Calculated properties

crystal; theory; remark; calculated band gap Eg excluding band-tail states [eV]
As27Ge18S55 glass; r2SCAN+D3; a learned potential made the glass; 2.10